Computed values

formula & system & method & remark & a$_{iso}$(¹⁴N) [MHz] & dipolar hyperfine coupling T of ¹⁴N (A∥ = A$_{iso}$ + 2T) [MHz] \\
\hline
β-Si$_{3}$N$_{4}$ & Ti$_{i}$, charge +2, spin 1, about S6 symmetry, nucleus: N with 3 Si at 1.73 to 1.75 Å, 3.25 Å from the atom with the most spin, mean of 6 alike & r2SCAN on HSE06 geometries & in a test radical the isotropic part was over 25% off the all-electron value & 0.88 & 0.34 \\